Simulation summary

Compound; Space group; System; Theory; Remark; Result
HfO₂/SiO₂/Si(001) structure with nitridation of the SiO₂ layer; -; "Si atom (bonded to 3 Si at 2.26 to 2.29 Å; 0.0 Å from the defect's centre; 1.1 Å into the Si from the Si/SiO2 interface at the channel's upper face) at a Si dangling bond (backed by three Si) (charge 0; spin moment 1 μB; 1.1 Å into the Si from the Si/SiO2 interface at the channel's upper face) in a stack"; hybrid DFT (HSE06); one small model of the interface; ground-state intrinsic atomic orbital (IAO) charge on the silicon atom -0.07 e
Nb4N3; I4/mmm; Cu migration by the vacancy mechanism, on Nb's site, paired with a vacancy of Nb; PBEsol on r2SCAN geometries; "not checked against measurements; activation energies built on it missed their lab check"; "migration energy in the (001) plane 3.37 eV; upper bound on the barrier to 3D long-range migration, E_m 3.75 eV; highest transition-state energy among the impurity hops, referenced to the ground-state impurity–vacancy complex 0.79 eV"
Ni₅Al₃; Cmmm, no. 65; vacancies created by randomly removing Al atoms, Al-site fraction 17%, overall site fraction 6.2/100; DFT (PBEsol); -; "typical spacing from one aluminum atom to the closest other aluminum atom 2.75 Å; typical nearest-neighbor distance from Al to Ni 2.39 Å; typical spacing from one nickel atom to the closest other nickel atom 2.44 Å"
Rh_Ni in NiSi(111) (Ni/Si-terminated, site depth 4.0 Å); -; b < a < c setting; RPBE on rescaled rev-vdW-DF2 geometries; the same calculation in rev-vdW-DF2 missed its lab check on pure metals; energy to replace one nickel atom with rhodium, using solid rhodium and ferromagnetic solid nickel as reservoirs -0.52 eV
amorphous InGaZnO_x (In/Ga/Zn molar ratio 4/1/1); -; "In atom (neighbours O at 2.01, 2.06, 2.20, 2.22 and 2.36 Å; nearest metal In at 3.08 Å; 2.27 Å from the defect) at an O vacancy (charge +1; the missing O was bonded to 1 In, 1 Ga and 2 Zn; nearest metals Ga at 1.8 Å, In at 2.3 Å, Zn at 2.3 Å, Zn at 2.5 Å and Zn at 3.4 Å)"; DFT (r2SCAN); "a learned potential made the glass; it may ionize in a larger cell; this form is never the stable one in HSE06"; "s contribution to the local spin moment in the PAW sphere 0.008 electrons; p-orbital spin population in the atom's PAW sphere 0.014 electrons; d-orbital spin population in the atom's PAW sphere 0.009 electrons"
the gas-phase dissociation GeMe2(SiH3)⁺ → GeMe(SiH3) + CH3⁺; -; -; ωB97M-V//ωB97X-D3(BJ); not checked against measurements; energy change on dissociation at 0 K 5.49 eV
gaseous Hf(EtCp)⁻; -; triplet, anion of: (ethylcyclopentadienyl)hafnium; ωB97M-V//ωB97X-D3(BJ); a ground state's spin is unsure; ΔE(triplet → singlet) excluding zero-point energy 0.12 eV
molecular O₂ interstitial defect in a-Ga₂O₃; -; relative to O₂ in the gas phase, Fermi level at the CBM, averaged over positions next to voids; DD-PBE0; "a learned potential made the glass; not checked against measurements, and a related check on crystals missed; without dispersion"; "formation energy of the defect in the 0 charge state 0.86 eV; formation energy of the defect in the -1 charge state -0.56 eV; formation energy of the defect in the -2 charge state -2.25 eV"
zinc-blende GaAs; F-43m; H on As's site, charge +2, H relaxed off the site; DFT (r2SCAN); -; off-center displacement of H 0.74 Å
aqueous cleavage of the Ti-N bond of Ti(OH)3-NHTi(OH)3 (a cluster model of the oxidised surface of a nitride of Ti) by oxalic acid; -; extra explicit waters: 3, etchant: 1 M, path: new group binds to the metal first; PBE0-D3(BJ)/SMD//B3LYP-D4; "this method missed its lab check; rough, as its top isn't a saddle; the metal has fewer neighbors than in many solids, so may react far more easily than its film; the metal may hold too few waters; ωB97M-V's barriers on metals are below measured ones; forms with a further bridge, which can be much lower, were left out"; "overall free-energy barrier ΔG‡ (25 °C, largest climb from the reactants or any earlier minimum) 62.1 kJ/mol; log10 of the pseudo-first-order Eyring rate constant per bond in s⁻¹ at 25 °C and 1 mol/L etchant 1.9"
CF adsorbate on non-crystalline HfO₂ with an areal density of 6.7 OH groups per nm²; -; intact molecule, surface coverage 0.84 nm^-2; HSE06-D3//r2SCAN+rVV10; "not checked against measurements; one small patch, and a learned potential made the glass; at best metastable, as a reacted form is lower in r2SCAN+rVV10; a bond of the surface opens"; E_ads (negative for stable adsorption) -2.58 eV
(101) surface of α-cristobalite SiO₂ with a single-silanol density of 4.9 nm⁻²; -; "F atom (in F4H2NW; bonded to W; accepting 2 H bonds from O; one of 4 alike) of the adsorbed product of the step O-WF5* + NH3 → O-WF4(NH2)* + HF (earlier: WF6 binds at O-H and loses F as HF), at a coverage of 0.61/nm²"; PBEsol ΔSCF on r2SCAN+rVV10 geometries; "its lab check passed, but had no case like this; the product may have lower forms"; binding energy E_b of the fluorine 1s level with respect to the vacuum level of the surface without adsorbates (calibrated to one measured line) 691.31 eV